Computed values

Zr$_{4}$C$_{2}$SbS in P-6m2 by SevenNet-l3i5 (machine-learned potential) → energy of formation -1.10 eV per atom
Sc$_{3}$Ti$_{5}$N$_{8}$ in R-3m by DFT-LDA (remark: doubtful: it includes the strain energy of another functional's geometry) → energy of formation -2.52 eV per atom
C$_{8}$H$_{5}$FN$_{2}$O$_{6}$ in P-1 by DFT-LDA (remark: doubtful: it includes the strain energy of another functional's geometry) → energy of formation -0.45 eV per atom
MgWMn2B4 in Pmmm, orthorhombic by DFT (PBEsol) → energy of formation -0.33 eV per atom